Calculated properties

| compound | symmetry | method | result |
|---|---|---|---|
| TiMnCo₄Sn₂ | P4/nmm | v2-sregTM | density of states within about 0.4 eV of the Fermi energy 0.325 states/eV per atom; spin polarisation in the vicinity of the Fermi level 80.67 %; largest local spin magnetic moment μ_spin 3.284 μB |
| NiPd₇Al₈ | Cm | SG4 | density of states within about 0.4 eV of the Fermi energy 0.423 states/eV per atom |